Calculated properties

We ran r2SCAN on LaYFe2CGe2 (Cm, No. 8) (+1% strain along [100], no Poisson relaxation) and found that its calculated bandgap energy is 0.0 eV. When MgHgZn2O4 (magnesium mercury zinc oxide) (I-42m, No. 121) is calculated with TM (remark: doubtful: it includes the strain energy of another functional's geometry), the E_f is -1.4 eV/atom. When AgCuAlInS4 (I-4, No. 82) is calculated with r2SCAN, the mean atomic volume is 21 A^3/atom. We ran r2SCAN on K3Ag2AuAs2 (P1) and found that its orientationally averaged effective hole mass (harmonic average) is 0.502 m₀ and its ΔE vs. C2/m order is 1.588 meV per atom. We ran r2SCAN on intermetallic FeRh2In (P4/mmm, No. 123) (parallel spin alignment) and found that its mean atomic volume is 15 A^3/atom. We ran PET-OMat-S (machine-learned potential) on TaCr2InB4 (tantalum chromium indium boride) (Pmmm, No. 47) and found that its polycrystalline shear modulus in the Voigt-Reuss-Hill approximation is 83.74 GPa, its Young's modulus (Voigt–Reuss–Hill average) is 216.4 GPa, its Poisson's ratio (Voigt–Reuss–Hill average) is 0.292, its aggregate compressional wave velocity VP is 5.689 km/s, its speed of sound (shear waves, polycrystal) is 3.082 km/s and its Debye temperature from elastic constants is 468.6 K. We ran HSE06 on Ca6Sc2O (calcium scandium oxide) (Fm-3m, No. 225) and found that its Poisson's ratio (Voigt–Reuss–Hill average) is 0.319. When SnGe5SeTe5 (Cm) (+3% uniaxial strain along [001], other dimensions held) is calculated with PBEsol, the energy difference ΔE with respect to the unstrained lattice is 6.310 meV per atom and the uniaxial stress σ (positive in tension) is 2.553 GPa. When Hf3FeRh2 (P4/mmm) (-1.2% biaxial strain in the (001) plane) is calculated with AM05 (remark: doubtful), the magnetic moment per atom is 0.1 μB/atom. When intermetallic Pt3FePdNi3 (P4mm, No. 99) is calculated with MACE-MPA-0 (machine-learned potential), the lowest zone-centre optic mode frequency (negative when imaginary) is 52.69 cm⁻¹. We ran SOGGA on Hf2S (dihafnium sulfide) (P63/mmc, No. 194) (under +0.75% shear between [0001] and [11-20]) and found that its mean density of states in a window of roughly ±0.2 eV centred on EF is 0.442 states/eV per atom, its energy difference ΔE with respect to the unstrained lattice is 0.352 meV per atom and its shearing stress is 0.812 GPa. We ran LDA on Na4Ga4As3P (P1, No. 1) (remark: doubtful: it includes the strain energy of another functional's geometry) and found that its E_f is -0.4 eV/atom. When C4H5NO3 (P212121, No. 19) (pressurized to 1 GPa) is calculated with r²SCANh, the calculated bandgap energy is 5.5 eV. We ran r²SCAN+D3(BJ) on Mg2Ga2Te2Se3 (P-3m1, No. 164) and found that its compression modulus is 39 GPa. When pyrite-type GeN2 (-3% [111] uniaxial strain) is calculated with PET-MAD-S 1.6 (machine-learned potential), the energy difference ΔE with respect to the unstrained lattice is 12.95 meV per atom and the uniaxial stress σ (positive in tension) is -16.15 GPa. We ran PBEsol on V4Co (Fmmm) (at 12 GPa) and found that its compression modulus is 258 GPa. When PtO (platinum(II) oxide) (P42/m, No. 84) is calculated with OFR2, the mean density of states in a window of roughly ±0.4 eV centred on EF is 0.364 states/eV per atom. When B2 CoGa (under biaxial strain of -1.5% in the (111) plane) is calculated with r²SCAN+rVV10, the mean density of states in a window of roughly ±0.2 eV centred on EF is 0.590 states/eV per atom, the average vF is 2.712 10⁵ m/s, the energy difference ΔE with respect to the unstrained lattice is 6.838 meV per atom and the mean in-plane stress σ∥ (positive = tensile) is -6.622 GPa. We ran PBEsol on Ba2Pd6SiAs (R-3m, No. 166) and found that its compression modulus is 100 GPa. We ran HSE06 on intermetallic Ag2Al (Pmmn, No. 59) (under biaxial strain of -1.5% in the (001) plane) and found that its calculated bandgap energy is 0.0 eV. When TlNiAlF6 (thallium nickel aluminum fluoride) (P312, No. 149) (under biaxial strain of +1.2% in the (0001) plane) is calculated with mBJ, the magnetic moment per atom is 0.2 μB/atom. When Pb2ZrO2Se2 (I4/mmm, No. 139) (+3% [110] uniaxial strain) is calculated with HSE06, the calculated Eg (direct) is 2.192 eV, the orientationally averaged effective hole mass (harmonic average) is 0.267 m₀, the energy difference ΔE with respect to the unstrained lattice is 11.71 meV per atom and the uniaxial stress σ (positive in tension) is 5.993 GPa. When intermetallic TiTaIrNi5 (Pmm2, No. 25) (under biaxial strain of -0.5% in the (010) plane) is calculated with HSE12 (remark: doubtful), the mean density of states in a window of roughly ±0.2 eV centred on EF is 0.186 states/eV per atom. We ran WC on Hf2OBr5 (I4/mmm, No. 139) and found that its mean atomic volume is 31 A^3/atom.